Calculated properties

r2SCAN+SOC predicts that SnPd2Sc2(100) surface (P4/mbm) (slab thickness = 7.5 Å) (remark: doubtful: it includes the strain energy of another functional's geometry) has a surface energy of 1.44 J/m2.
r2SCAN predicts that Sr2P(11-20) surface (R-3m) (slab thickness = 8.9 Å) has an electron affinity of 2.43 eV.
MS-PBEl predicts that Zr_V in AlFe4VSi2 (R-3m) (1 out of 4) has a calculated widest gap near the Fermi level of 0.715 eV and a calculated gap between filled and empty levels of 0.000 eV.
r2SCAN gives Sb_Sc^0 in ScSrSb (I4/mmm) (periodic cell with 30 atoms) a mean outward shift of the defect site's first shell of neighbours of -0.029 Å and a largest shift of a host atom of 0.399 Å.
r2SCAN+D3(BJ)-ATM predicts that Ta_Ag in InAgSe2 (R-3m) (1 out of 13) has a substitution energy of -0.14 eV.
r2SCAN gives GdSeO3Cl(010) surface (Pnma) (slab thickness = 7.0 Å) an electron affinity of 3.21 eV.
r2SCAN gives AlAg2Y3(10-10) surface (P-3m1) (slab thickness = 13.1 Å) a work function of 2.96 eV.
r2SCAN gives a (110) film of LaCu2SnSb (about 9 Å thick ({100} on the underlying tetragonal axes), with Ag for the outermost Cu) a work function of 3.92 eV.
r2SCAN+D3(BJ) gives HfCl2Br2 (P2/c) a lattice constant c of 6.167 Å, a density of 4.545 g/cm³, a mean distance to the nearest neighbour of 2.459 Å, a β of the conventional cell of 103.7 ° and a mean distance from Hf to its 6 nearest neighbours of 2.519 Å.
LDA gives CuGe2As3(010) surface (Imm2) (slab thickness = 11.8 Å) a density of states within about 0.2 eV of the Fermi level of 0.203 states/eV per atom.
r2SCAN predicts that In substituting for Al (site 1 of 3) in Hf2CoAl8 (Cmmm) (1 in 24) has a density of states within about 0.4 eV of the Fermi level of 0.343 states/eV per atom.
r2SCAN gives Au_In in TlSe-type GaInTe2 (x_Au = 12.5%) a lattice constant a of 8.402 Å, a lattice constant c of 6.808 Å, a mean distance from the doped site to its 10 nearest neighbours of 3.399 Å and a change in volume per atom of -2.804 %.
HSEsol gives PrKTe2 (R-3m) a magnetic moment of 0.50 μB/atom.
r2SCAN+D3(BJ) predicts that a sheet of ScOBr (Pmmn) (2 layers) has an electron affinity of 3.86 eV.
r2SCAN predicts that Ni2TaMg (P4/mmm) has a lattice constant a of 3.079 Å and a lattice constant c of 6.244 Å.
HISS predicts that V_Zn^0 (4-fold site) in GaZn3Cu4La2 (P-4m2) (periodic cell with 30 atoms) has a density of states within about 0.4 eV of the Fermi level of 0.523 states/eV per atom.
PBEsol gives the (100) surface of CaTl2I4 (C2/m) (19.6 Å film) (remark: doubtful: the cells may differ in a second way, such as a distortion that only some of them made, so their differences needn't come from the stated change) an electron affinity of 3.17 eV.
PBEsol predicts that P substituting for Se (7-fold site) in Rb2SrSn2Se4 (C2/m) (1 in 12) has a substitution energy of 2.11 eV.
HSE06 predicts that the (11-20) surface of Sc4GaC2Bi (P-6m2) (5.0 Å film) has a density of states within about 0.2 eV of the Fermi level of 0.190 states/eV per atom.
r2SCAN predicts that In_Al in AlGa3P4 (I2_12_12_1) (1 out of 4) has a lattice constant a of 5.489 Å, a lattice constant b of 5.487 Å, a lattice constant c of 21.92 Å, a mean distance from the doped site to its 4 nearest neighbours of 2.504 Å and a change in volume per atom of 1.437 %.
rev-vdW-DF2 gives BaIn6AlGa (P4mm) (remark: doubtful: it includes the strain energy of another functional's geometry) a formation energy of -0.14 eV/atom.
LDA gives a neutral V-on-Ru antisite (site 1 of 3) in V2Ru3Ir3 (Pm) (32-atom cell) a density of states within about 0.4 eV of the Fermi level of 0.922 states/eV per atom.
PET-OMat-S (machine-learned potential) predicts that GaAuPd2Sc4 (R-3m) has a lowest optical phonon at the zone centre (negative if imaginary) of 36.19 cm⁻¹.
HSE06 predicts that U2CaSrO8 (P2/m) has a calculated widest gap near the Fermi level of 3.656 eV and a calculated gap between filled and empty levels of 3.656 eV.
HSE06 gives AlZn3Ag3 (P6_3/m) a density of states within about 0.4 eV of the Fermi level of 0.209 states/eV per atom.
PBEsol gives Mn2Ge(10-10) surface (P-62m) (slab thickness = 11.1 Å) a surface energy of 2.04 J/m2.
r2SCAN predicts that the (100) surface of Mg2Cd3S4Se (Imm2) (8.2 Å film) has a calculated smallest direct gap of 2.572 eV.
PBEsol predicts that Ga_Rh in Rh3Se8 (R-3) (1 out of 9) has a density of states within about 0.4 eV of the Fermi level of 0.352 states/eV per atom.
r2SCAN+rVV10+SOC predicts that SnSbAs2 (R3m) (remark: doubtful: the average over energy may be far from the value at the Fermi level itself, and can even change the other way) has a density of states within about 0.4 eV of the Fermi level of 0.393 states/eV per atom.
r2SCAN gives WMoRu5Co (Amm2) a lattice constant a of 4.286 Å, a lattice constant b of 5.418 Å and a lattice constant c of 9.370 Å.
LDA predicts that a free-standing 2D crystal of Sb2S3 has an ionization potential of 5.16 eV.
PBEsol predicts that Ga3ZnY3Ge2 (P-62m) has a calculated band gap of 0.00 eV.